{"formula": "cubic rubidium hexabromoantimonate(IV)", "sg": "#225", "xc": "r²SCAN+rVV10", "band centre from the Fermi level (filled shells, Br 4p) [eV]": -2.54}
{"formula": "triclinic Br2 Ni1 S2 Se4", "sg": "#2", "xc": "r²SCAN+rVV10", "formation energy [eV/atom]": -0.14}